First-principles data

According to r2SCAN, O interstitial in a TaN(001)/amorphous HfO<sub>2</sub>/TaN(001) stack (3.3 Å inside the electrode from interface 1, 8.0×10¹³ per cm²) (remark: one site in one model) has a length of the O atom's shortest bond, to Ta of 1.99 Å and a Bader charge of the O atom of -1.28 e.